[DFT-PBEsol] AgSc2In in Pmmm: enthalpy of formation = -0.42 eV per atom
[DFT (r2SCAN)] Na2RhO2F in P-3m1: average κL at 300 K = 20.19 W m-1 K-1, in-plane (⊥ c) lattice thermal conductivity at 300 K = 27.23 W m-1 K-1, lattice thermal conductivity parallel to c (300 K) = 6.105 W m-1 K-1, orientation-averaged phonon thermal conductivity at 300 K for isotopically pure material = 20.21 W m-1 K-1
[hybrid DFT (HSE06)] Ag2PbSTe2 in Cmc21, at the lattice parameters of Ag2GeSTe2: computed band gap = 0.00 eV
[PET-OMAD-S+D3(BJ) (machine-learned potential)] RbMgSbCl6 in P312: atomic volume = 29.1 Å^3/atom
[DFT (r2SCAN)] CaY2SnN in P4/mmm: enthalpy of formation = -1.21 eV per atom
[r²SCAN+D3(BJ)] InSnSe3 in P-31m: lowest zone-center optical phonon frequency (negative if imaginary) = 47.52 cm-1
[DFT-PBEsol] CaYTiPt2 in I-4m2, on the lattice of CaScTiPt2: c-axis resistivity scaling figure of merit (ρ0λ) = 18.27 10⁻¹⁶ Ω m²
[HSE03] NiCo2Ge2 in P3m1: atomic volume = 12.5 Å^3/atom
[DFT (LDA)] Ba3La2Y2O9 in R3 (remark: doubtful: it includes the strain energy of another functional's geometry): ΔE_mix vs. R3 Ba3Y4O9 and R3 Ba3La4O9 = -7.676 meV/atom
[hybrid DFT (HSE06)] CsVTe3 in C2221: DOS near EF (about ±0.2 eV) = 0.178 states/eV per atom
[hybrid DFT (HSE06)] CoIn4 in Pm-3m (remark: doubtful: it includes the strain energy of another functional's geometry): enthalpy of formation = 0.14 eV per atom
[BLYP+D3(BJ)] CdSiN2 in I-42d, under 8 GPa: computed band gap = 2.14 eV
[DFT (r2SCAN)] ordered Mg0.5Hg0.5S in P3m1: enthalpy of formation = -0.94 eV per atom
[rSCAN] MnRhPtIn in F-43m: magnetic moment per atom = 1.25 μB per atom
[hybrid DFT (HSE06)] CoNiW2As4 in P-3m1, at the lattice parameters of CoNiW2P4: DOS near EF (about ±0.2 eV) = 0.226 states/eV per atom
[DFT-PBEsol] InYTe2 in R3m: enthalpy of formation = -0.94 eV per atom
[DFT-PBEsol] Ca2Ge in Fm-3m, -0.75% biaxial strain in the (001) plane: computed band gap = 0.45 eV
[SG4] FrK2F3 in P-3m1, uniaxial ε_[0001] = +2.4%, ε⊥ = 0 (remark: without LO-TO splitting): top zone-centre optical mode = 257 cm-1
[DFT-PBEsol] Pb2Ge3C in Imm2: D_calc = 7.584 g cm⁻³, average nearest-neighbor distance = 2.267 angstrom, lattice parameter a = 3.149 angstrom, b-axis lattice constant = 13.77 angstrom, c = 6.510 angstrom, mean distance between the lead site and the 4 closest atoms = 2.996 angstrom
[WC] SrAg2S2 in P-3m1: computed direct band gap = 0.665 eV
[optB88-vdW] Li6S2Se in I4/mmm, +0.75% isotropic strain within the (001) plane: atomic volume = 16.4 Å^3/atom
[B3LYP] Rb2PtSe2 in Immm: lowest zone-center optical phonon frequency (negative if imaginary) = 46.04 cm-1
[r²SCAN+D3(BJ)] ZnSbI in Cmcm: atomic volume = 33.8 Å^3/atom
[DD-r²SCANH] Ag3CuCl4 in I-42m: computed direct band gap = 3.123 eV
[SevenNet-l3i5 (machine-learned potential)] Ba2GeO4 (dibarium germanate) in Fddd: VRH shear modulus G = 20.63 GPa, Young's modulus (Voigt–Reuss–Hill average) = 56.11 GPa, Poisson's ratio (Voigt–Reuss–Hill average) = 0.360, polycrystalline P-wave velocity = 4.314 km s⁻¹, transverse elastic wave velocity in the polycrystal = 2.018 km s⁻¹, θD^el = 252.3 K
[DFT-PBEsol] TiCoGe in P-62m, +3.6% biaxial strain in the (0001) plane, other dimensions held: spin polarization near EF = 13.54 %, maximum site-projected spin moment = 0.429 μB, strain energy = 38.08 meV/atom, mean in-plane stress σ∥ (positive = tensile) = 11.81 GPa
[DFT (LDA)] IrAl3 in P2/c, at the lattice parameters of AgAl3: computed band gap = 0.00 eV
[DFT (r2SCAN)] MnZn2CoSe4 in P-42m, +1.5% uniaxial deformation along [001]: magnetic moment per atom = 1.00 μB per atom
[r²SCAN+SOC] MoVB4 in Immm: atomic volume = 8.3 Å^3/atom
[DFT-PBEsol] In2Al2N3Sb in Pm, +1.5% isotropic strain within the (100) plane: DOS near EF (about ±0.2 eV) = 0.190 states/eV per atom, strain energy = 4.209 meV/atom, mean in-plane stress σ∥ (positive = tensile) = 2.615 GPa
[N12] ordered In0.5Al0.5Sb in P3m1, -2.25% isotropic strain within the (0001) plane: atomic volume = 30.5 Å^3/atom
[PET-OMat-S (machine-learned potential)] Pd5Cd in Cmmm: atomic volume = 16.0 Å^3/atom